| Crystal | Space group | System | Method | Result |
|---|---|---|---|---|
| rhombohedral CrBiF6 | R-3 | - | PBEsol+DMFT | largest lasting moment of a d shell in the paramagnet 2.942 μB; largest instantaneous moment of a d shell 3.025 μB |
| trigonal Hg5MgSe4Te2 | P3m1 | -2% biaxial strain in the (0001) plane | PET-MAD-S 1.6 (machine-learned potential) | lowest optical phonon at the zone centre (negative if imaginary) 15.89 cm⁻¹ |